Calculated properties

Y2Au2ZnHg2 [Cm]
functional: r2SCAN
average bond length from Zn to its 5 closest atoms: 2.690 angstrom
average bond length from Hg to its 5 closest atoms: 2.894 angstrom